Calculated properties

| Crystal | System | Method | Wiberg bond index of the Hf–N bond to the leaving group | Partial charge on the central Hf from IAO population analysis [e] | Leaving N atom charge (IAO) [e] |
|---|---|---|---|---|---|
| third intermediate in the aqueous cleavage of the Hf-N bond of Hf(OH)3-NH2 (a cluster model of the oxidised surface of a nitride of Hf) by H2O2 (keeping its O-O bond) | 3 further explicit waters, etchant at 1 mol/L, a path on which the metal first binds the new group; at this point: with the bond whole and a new group other than water on the metal | ωB97M-V/SMD//B3LYP-D4 | 0.34 | 1.66 | -0.79 |